Calculated properties

Formula	Space group	Method	Result
GaInSSe2TeZn	No. 1	DFT-PBEsol	volume per atom 26.1 Å3/atom
Ga2PtRhTi2	No. 187	DFT (r2SCAN)	ΔHf -0.84 eV/atom
MgO6SiY2	No. 87	MS-PBEl	volume per atom 10.4 Å3/atom
PdZn5	No. 189	BEEF-vdW	volume per atom 15.0 Å3/atom